[LDA] trigonal lanthanum yttriate (space group P-3m1), substitutional P on the O site (next to 4 Y), 1 in every 18 substituted: net spin moment of the cell = 1 μB, largest spin moment on one atom = 0.347 μB
[PBEsol] rhombohedral In1 O3 Sc1 (space group R3c): mean electron mass = 0.39 electron masses
[PBEsol] triclinic Al4 Ga2 In1 O12 Sc1 (space group P1): volume = 10.7 Å³ per atom
[PBE] HfTiN (space group Pmn21): volume = 14.0 Å³ per atom
[r2SCAN+rVV10] Nb2SeS3Br4 (space group Cm), sheet, 1 layer (remark: doubtful: it includes the strain energy of another functional's geometry): energy of formation = -1.05 eV per atom
[PBEsol] (100) orthorhombic Ge2 Ni1 Pd1 surface (space group Pmn21), 5.3 Å thick film: work function = 4.47 eV
[PBEsol+D3(BJ)] SnSi7C8 (space group Cm) (remark: doubtful: it includes the strain energy of another functional's geometry): energy of formation = -0.10 eV per atom
[HSE06@PBE] (110) tetragonal F1 H3 Na4 surface (space group P4/mmm), 4.8 Å thick film: electron affinity = 0.88 eV
[rSCAN] cubic Na2 Te4 Zn3 (space group P-43m): volume = 30.0 Å³ per atom
[WC] Mo1 Si4 W1, (100) film, film thickness ca. 8 Å, Miller indices {001} in the underlying tetragonal lattice, Al substitution at the outermost Si positions: work function = 3.24 eV
[optB88-vdW] (010) MnP-type platinum monosilicide surface, 5.4 Å thick film: work function = 5.04 eV [experimental value: PtSi (Pnma): work function = 5.4 eV (300 K)]
[PBE] orthorhombic Be3 Cu1 O4 (space group Amm2), substitutional N on the O site (next to 4 Be), 1 in every 16 substituted: density of states within about 0.4 eV of the Fermi level = 0.326 states/eV per atom, spin polarisation near the Fermi level = -51.16 %, net spin moment of the cell = 4.961 μB, largest spin moment on one atom = 0.652 μB
[PBEsol] (110) tetragonal Br1 I2 Rb3 surface (space group P4/mmm), 6.0 Å thick film: surface energy = 0.14 J/m²
[GLLB-SC] SnGeBi4Te8 (space group C2/m): mean electron mass = 0.14 electron masses
[PBEsol] (100) orthorhombic manganese monophosphide surface (space group Pnma), 5.1 Å thick film: mean distance to the nearest neighbour = 2.279 Å, distance between the film's outermost nuclei = 4.466 Å, shortest distance between two atoms = 2.266 Å
[r2SCAN] Ru3Pt (space group P-6m2), under -1% of biaxial strain in the (0001) plane: density of states within about 0.4 eV of the Fermi level = 0.974 states/eV per atom
[PBEsol+D3(BJ)] (100) tetragonal B2 Te5 surface (space group I4/m), 7.6 Å thick film: ionization potential = 4.67 eV
[LDA] cubic C3 Ge1 Si4 (space group P-43m), substitutional As on the Ge site, 1 in every 4 substituted: density of states within about 0.4 eV of the Fermi level = 0.048 states/eV per atom
[PBE] TaWN2 (space group P3m1), (11-20) surface, 6.1 Å film: ionization potential = 3.88 eV
[PBEsol] hexagonal B1 Cr1 Ti1 (space group P-62m), substitutional Cl on the B site (next to 6 Cr and 3 Ti), 16.7% Cl doping: density of states within about 0.4 eV of the Fermi level = 0.747 states/eV per atom, spin polarisation near the Fermi level = -14.79 %, net spin moment of the cell = 5.715 μB, largest spin moment on one atom = 0.897 μB
[PBEsol] Cu3In2AlO6 (space group C2/m): shortest distance between two atoms = 1.824 Å
[EAM (force field)] orthorhombic Fe1 Ni1 Pd1 (space group Imm2): volume = 12.6 Å³ per atom
[PBE+D3] rhombohedral In2 Se1 Te1 (space group R3m), sheet, 1 monolayer (remark: doubtful): ionization potential = 5.59 eV
[AM05] In4 S1 Se2 Te1, sheet (remark: doubtful): electron affinity = 4.30 eV